## B1 zirconium mononitride
GW (G0W0 from PBEsol) results
density of states N(E) averaged over approximately E$_{F}$ ± 0.2 eV: 0.315 states/eV per atom
mean Fermi speed: 10.74 10⁵ m/s

## LaPdPt$_{4}$ in Cmmm
optB88-vdW results
density of states N(E) averaged over approximately E$_{F}$ ± 0.2 eV: 0.754 states/eV per atom

## rhombohedral NaRhF6 in R-3, (0001) in-plane biaxial strain of -1.6%
MS0 results
density of states N(E) averaged over approximately E$_{F}$ ± 0.2 eV: 0.619 states/eV per atom
spin polarization near the Fermi level: -100 %
maximum spin magnetic moment on a single atom: 1.198 μ_B

## V$_{2}$GaC MAX phase
DFT-LDA results
density of states N(E) averaged over approximately E$_{F}$ ± 0.2 eV: 0.556 states/eV per atom

## Y$_{3}$PtGa$_{3}$Si$_{2}$ in P-62m
optB88-vdW results
density of states N(E) averaged over approximately E$_{F}$ ± 0.2 eV: 0.456 states/eV per atom

## LaYRhPd in Amm2, fixed LaYRhNi cell
r2SCAN+rVV10 results
density of states N(E) averaged over approximately E$_{F}$ ± 0.2 eV: 0.551 states/eV per atom
mean Fermi speed: 4.977 10⁵ m/s

## AgSn$_{2}$ in Fm-3m, fixed CuSn$_{2}$ cell
HSE results
remark: doubtful
density of states N(E) averaged over approximately E$_{F}$ ± 0.2 eV: 0.426 states/eV per atom
mean Fermi speed: 12.06 10⁵ m/s

## PdNi$_{2}$Ge$_{4}$ in R-3m
BEEF-vdW results
density of states N(E) averaged over approximately E$_{F}$ ± 0.2 eV: 0.394 states/eV per atom